formula, space group, case, functional, result, experiment
Mg2B2O5, P-1, -, r²SCAN, ρ_calc 2.92 g/cm^3; energy relative to competing phases -21 meV per atom; E_coh 6.18 eV per atom, density = 2.92 g/cm³ (triclinic)
CaSm4Pd2Sb, I4/mcm, -, r²SCAN, ρ_calc 7.55 g/cm^3; energy relative to competing phases 18 meV per atom; electronic density of states at the Fermi level N(EF) 0.72 per eV per atom, -
Mg3Rh8In4Sn3, P4/mmm, non-spin-polarized, r²SCAN, ρ_calc 9.24 g/cm^3; E_coh 4.36 eV per atom; electronic density of states at the Fermi level N(EF) 0.268 per eV per atom, -
PoO2, Fm-3m, -, r²SCAN, ρ_calc 9.87 g/cm^3; E_coh 3.63 eV per atom, density = 8.9 g/cm³